Calculated properties

TiRuO$_{4}$ (P$\bar{4}$2$_{1}$m, #113) by PBEsol → energy of formation -2.08 eV/atom